We ran r2SCAN+D3(BJ)-ATM on Td-WSe2 in Pmn21 and found that its relative energy vs. the 2H polytype is 92.35 meV/atom.